r2SCAN shifted to the HSE06 gap gives FrP₃O₈ (P3̄) a direct absorption onset at α = 1 μm⁻¹ of 7.72 eV, a computed offset of the absorption onset above the band gap of 0.81 eV, a direct absorption onset at α = 10 μm⁻¹ of 8.10 eV, a coefficient of direct absorption for 589 nm light of 0.00 per μm and an ideal solar cell efficiency η (thickness L = 0.5 μm, direct absorption) of 0.0 %.